First-principles data

rev-vdW-DF2 predicts that C2H6(ads) → C2H5(ads) + H(ads) on NiAl(110) with mixed Al/Ni termination (remark: not checked against measurements) has a reaction energy (each species adsorbed separately) of 0.67 eV.
GGA-PBEsol predicts that wurtzite AlN alloyed with Zn at 2.08% of the metal sites and O at 2.08% of the non-metal sites (stress-free, one quasi-random Al47ZnN47O cell, single domain) (remark: the same calculation in r2SCAN+rVV10 missed its lab check) has a piezoelectric constant d33 of 6.0 pm/V, a piezoelectric constant d31 of -2.5 pm/V, a piezoelectric constant d15 of -3.1 pm/V and a piezoelectric constant d33,f of a clamped film (along c) of 4.49 pm/V.
ωB97M-V//ωB97X-D3(BJ) predicts that the gas-phase ion-pair formation e⁻ + ReO(NMe2) → ReO⁻ + NMe2⁺ + e⁻ (remark: not checked against measurements; a ground state's spin is unsure; the ion is taken intact, though it has a lower isomer) has a thermochemical threshold energy at 0 K of 11.09 eV.
r²SCAN+rVV10 predicts that an O atom (in C10H14InO4; bonded to C and In; accepting an H bond from O; one of 4 alike) of the adsorbed product of the step O-H* + In(acac)3 → O-In(acac)2* + Hacac on a-InGaZnO4 functionalized with OH at 6.9 groups/nm² (coverage 0.86 per nm²) (remark: one small patch, and a learned potential made the glass; the surface is metastable, as it has a lower form; the product may have lower forms) has a bond length O-C of 1.28 Å, a bond length O-In of 2.19 Å, a hydrogen-bond length from H to its acceptor (accepted from O) of 1.85 Å and a height above the adsorbate-free surface's top heavy atom of -0.1 Å.
HSE predicts that a missing zinc atom with 2 added H near the interface of amorphous Al2O3 on amorphous InGaZn4O7 (2.4 Å into the amorphous InGaZn4O7 from interface 1) (remark: one site in one model; includes a wider rearrangement of the stack; not checked against measurements) has a binding energy (positive if bound) relative to 2 separate atoms of interstitial H 6.9 Å into the amorphous InGaZn4O7 (Fermi level at the VBM of amorphous InGaZn4O7) of -0.10 eV, a binding energy (positive if bound) relative to 2 separate atoms of interstitial H 6.9 Å into the amorphous InGaZn4O7 (Fermi level at mid-gap of amorphous InGaZn4O7) of 0.91 eV and a binding energy (positive if bound) relative to 2 separate atoms of interstitial H 6.9 Å into the amorphous InGaZn4O7 (Fermi level at the CBM of amorphous InGaZn4O7) of 0.91 eV.
PBE0-D4//rev-vdW-DF2 predicts that the sublimation 1/2 In2(OtBu)6(s) → InC12H27O3(g) (molecular crystal, space group P-1, 1 formula unit per primitive cell, an ordered model of a disordered crystal) (remark: the same calculation in rev-vdW-DF2 missed its lab check on differences between like compounds) has a static sublimation energy (no vibrations) of 175.9 kJ/mol and a sublimation enthalpy at 298 K of 171.1 kJ/mol.
rev-vdW-DF2 gives Au_3/m-HfO2(-111) (clean surface) (unreacted with the surface) (remark: the same calculation in r2SCAN+rVV10 missed its lab check) an energy of the heaped or upright form less the flat-lying form of 0.02 eV.
rev-vdW-DF2 predicts that the reaction cyclo[C(C)CHCHCHCH]* → cyclo[C(C)CCHCHCH]* + H* on Ir(211) has a C-H distance in the transition state (breaking bond) of 1.42 Å, a magnitude of the transition state's imaginary frequency (rigid slab) of 719 cm-1, a net Bader charge on the adsorbate in the transition state of -0.42 e and a zero-point correction to the forward barrier of -0.12 eV.
scalar-relativistic r²SCAN predicts that a single gas-phase pair of neutral Ne and Te atoms (lowest electronic state found, spin-unrestricted) has an expectation value of S² (1.1 Å apart) of 0.00, an expectation value of S² (1.2 Å apart) of 0.00, an expectation value of S² (1.3 Å apart) of 0.00, an expectation value of S² (1.4 Å apart) of 0.00, an expectation value of S² (1.5 Å apart) of 0.00 and an expectation value of S² (1.6 Å apart) of 0.00.
r²SCAN on r²SCAN+rVV10 geometries gives a C atom (in CH3Ga; bonded to 3 H and Ga) of reacted GaMe3 (split into CH3Ga (on Ru), CH3 (on Ru) and CH3 (on Al and Ru)) on bare RuAl(110) (coverage 1.00 per nm²) (remark: other products may be lower) a Bader charge of C (ground state) of -0.38 e, a Bader charge of C (with the core hole, counting its charge) of -1.20 e and an adsorbate's gain of Bader electrons with the core hole (which overstates the charge transfer) of 0.81.
RPBE predicts that the bcc Mo(110) / Pd3Si-terminated Fe2P-type Pd2Si(0001) junction (listed from the bottom up, matched at 21:4 surface cells, strained by up to 1.6%, each crystal's close-packed rows turned from the last one's by 14°) (remark: the same calculation in r2SCAN missed its lab check; an idealized interface) has a work of adhesion (between the lower Mo and the upper Pd2Si) of 2.84 J/m².
r²SCAN ΔSCF predicts that an O atom (neighbours Ga at 1.87 Å (which has 4 O), Ga at 1.89 Å (4 O), In at 2.11 Å (5 O); 2.23 Å from the defect) at an O vacancy (charge 0; the missing O was bonded to 3 Ga; nearest metals Ga at 1.5 Å, Ga at 1.6 Å, Ga at 2.3 Å, In at 3.1 Å and Ga at 3.4 Å) in amorphous In-Ga-O with In:Ga = 1:5 (remark: not checked against measurements; a learned potential made the glass) has a core-level O 1s binding-energy shift (relative to its element's mean in the defect-free film) of 0.48 eV.
GGA-PBEsol predicts that interstitial nitrogen in a monoclinic HfO2(010) stack between W(110) electrodes (1.3 Å from the electrode's outer plane at interface 1, 9.4×10¹³ per cm²) (remark: one site in one model) has a number of Bader electrons that the electrode gains from the defect of -1.17 and a Bader charge of the N atom of -1.50 e.
HSE06 ΔSCF on r²SCAN+rVV10 geometries predicts that a C atom (bonded to 2 H and 2 C; C-C 1.52 to 1.54 Å) of intact adsorbed BuPO3H2 on dehydrated amorphous SiO2 surface exposing strained silicon atoms and bearing 1.4 free OH groups per square nanometer (coverage 0.69 per nm²) (remark: its lab check passed, but had no case like this; one small patch, and a learned potential made the glass; the surface is metastable, as it has a lower form; at best metastable, as a reacted form is lower) has a core-level C 1s binding energy (from the vacuum level of the adsorbate-free surface, calibrated to one measured line) of 291.40 eV.
B2GP-PLYP-D3(BJ)//ωB97X-D3(BJ) predicts that the reaction CH2F2(g) → CH2F(g) + F(g) (remark: not checked against measurements) has a bond dissociation energy at 0 K of 5.00 eV.
PBEsol on r²SCAN geometries gives an aluminum dopant on a nitrogen site in Ta4N5 [I4/m] (the lowest of the inequivalent sites) (remark: not checked against measurements) a solution energy (against bulk Al and N2) of 2.85 eV.
GGA-PBEsol gives the close-packed B-type step (triangular microfacet) on the (111) surface of Al [Fm-3m] (unreconstructed, one layer high, from the vicinal (553) surface with terraces 10.7 Å wide) a lowering of the step energy by relaxation (per period) of 38 meV, a number of missing neighbours per period (within 3.41 Å, beyond the terraces') of 2, a step period of 2.84 Å and a step height of 2.32 Å.
transition-state theory on HSE06-D3(BJ)//r²SCAN+rVV10 with a ωB97M-V cluster correction gives the etch step (*N)2(*NH)Ti(NH2) + HF(g) + H2O(g) → (*N)2(*NH)TiF + H2O(g) + NH3(g) (HF replacing NH2, with H2O as the proton's relay; Ti in place of the reacting Si atom) on (0001) face of beta-Si3N4 carrying 6.0 NH2 and 6.0 NH groups per square nanometer (1.50 nm² cell) (remark: r2SCAN+rVV10 missed its lab check on barriers) a log10 of the rate constant of crossing the barrier in s⁻¹ (from the adsorbed state, 25 °C) of 11.0, a log10 of the rate constant of crossing the barrier in s⁻¹ (from the adsorbed state, 250 °C) of 11.7 and a log10 of the rate constant of crossing the barrier in s⁻¹ (from the adsorbed state, 600 °C) of 12.1.
B2GP-PLYP-D3(BJ)//ωB97X-D3(BJ) gives the gas-phase dissociative ionization e⁻ + BMe2Et → BMe2 + C2H5⁺ + 2 e⁻ (remark: not checked against measurements) a thermochemical threshold energy at 0 K of 12.24 eV.
RPBE gives Cu/Cu(111), single adatom (remark: the same calculation in r2SCAN+rVV10 missed its lab check on barriers) a hopping diffusion barrier in the easiest direction of 0.052 eV.
scalar-relativistic Hartree-Fock predicts that a single gas-phase pair of neutral Cs and Os atoms (lowest electronic state found, relative to the separate atoms) (remark: not checked against measurements) has an interaction energy (0.9 Å apart) of 532.8 eV, an interaction energy (1 Å apart) of 341.1 eV and an interaction energy (1.1 Å apart) of 220.2 eV.
transition-state theory with Eckart tunneling on PBE0-D3(BJ)//ωB97X-D3(BJ) gives the gas-phase protolysis Ir(EtCp)(chd) + HCOOH → Ir(HCOO)(chd) + EtCpH (EtCpH: 1-ethylcyclopentadiene, chd: 1,3-cyclohexadiene) (remark: the same calculation in ωB97M-V missed its lab check on rates) a log10 of the rate constant in cm³ molecule⁻¹ s⁻¹ (100 °C, high-pressure limit) of -33.8, a log10 of the rate constant in cm³ molecule⁻¹ s⁻¹ (200 °C, high-pressure limit) of -29.8, a log10 of the rate constant in cm³ molecule⁻¹ s⁻¹ (300 °C, high-pressure limit) of -27.2 and a log10 of the rate constant in cm³ molecule⁻¹ s⁻¹ (400 °C, high-pressure limit) of -25.3.
DD-RSH-CAM gives a nitrogen dopant on a selenium site in wurtzite CdSe (remark: a lower state may be missing; a further charge may be stable; this method missed its lab check) a lowest stable charge of -1 e.
rev-vdW-DF2 gives HCHO adsorbed on Pt(111) (remark: this method missed its lab check on binding energies) a harmonic free energy of adsorption at 10 Pa (200 °C) of 0.61 eV, a harmonic free energy of adsorption at 10 Pa (300 °C) of 0.87 eV and a harmonic free energy of adsorption at 10 Pa (400 °C) of 1.13 eV.
scalar-relativistic r²SCAN gives an isolated pair of neutral Cd and La atoms (lowest electronic state found) an energy of the next electron configuration found above the lowest (2.6 Å apart) of 0.37 eV, an energy of the next electron configuration found above the lowest (2.8 Å apart) of 0.27 eV and an energy of the next electron configuration found above the lowest (3 Å apart) of 0.17 eV.
r²SCAN with HSE06 band edges + a hydrogenic model with r²SCAN's band mass gives Cl on O's site in beta-Ga2O3 [C2/m] (on the 4i site with 3 Ga neighbours at a mean 1.91 Å) (remark: the host's gap may be too narrow; this method missed its lab check) a transition level above valence band (+1/0) of 4.17 eV and a transition level below conduction band (+1/0) of 0.03 eV.
r²SCAN-D4//ωB97X-D3(BJ) predicts that the gas-phase dissociative ionization e⁻ + Si2H5(NiPr2) → SiH3SiHN(CH(CH3)2)2⁺ + H + 2 e⁻ (parent molecule: (diisopropylamino)disilane) (remark: not checked against measurements) has a thermochemical threshold energy at 0 K of 9.34 eV.
B3LYP-D4/C-PCM with no outer waters predicts that [Ru(NO3)3(H2O)3](aq) (octahedral, doublet, ligand bound by 3 O; ligand, in any protonation state: nitrate) has a shortest bond length from Ru to the ligand's O of 2.011 Å, a longest bond length from Ru to the ligand's O of 2.023 Å, a shortest bond length from Ru to water of 2.059 Å and a longest bond length from Ru to water of 2.096 Å.
r²SCAN+rVV10 gives the reaction H2(g) + Cl* → H* + HCl(g) (exchange with a surface group; the two bonds swap partners) at a surface Si atom on otherwise H-covered 4H-SiC(11-20) (a neighbouring C bears H, 1.07 nm² cell) a zero-point correction to the activation barrier (from the adsorbed state) of 0.07 eV, a zero-point correction to the transition-state energy (relative to the separated reactants) of 0.12 eV, a zero-point correction to the adsorption energy before reaction of 0.05 eV and a zero-point correction to the reaction energy (from the separated reactants to the separated products) of 0.09 eV.
scalar-relativistic r²SCAN predicts that an isolated pair of neutral Cl and Au atoms (lowest electronic state found, spin-unrestricted) has an expectation value of S² (0.3 Å apart) of 0.00, an expectation value of S² (0.35 Å apart) of 0.00, an expectation value of S² (0.4 Å apart) of 0.00, an expectation value of S² (0.45 Å apart) of 0.00, an expectation value of S² (0.5 Å apart) of 0.00 and an expectation value of S² (0.6 Å apart) of 0.00.
HISS predicts that H interstitial in amorphous In-Ga-Zn-O (In:Ga:Zn = 5:1:3) (remark: a learned potential made the glass; not checked against measurements) has a standard deviation over samples of the transition level (+1/-1, between each charge's most stable site, counting only the hydride at -1) of 0.17 eV.
HSE predicts that interstitial O in a stack of amorphous Al2O3 between TaN(001) electrodes (2.9 Å inside the electrode from interface 1, 8.0×10¹³ per cm²) (remark: one site in one model; the defect moves or rebonds away from this site; includes a wider rearrangement of the stack; another form of the defect shifts it differently; only its sign was checked against measurements) has a shift of the electron barrier (positive if the effective work function rises) of 0.33 eV.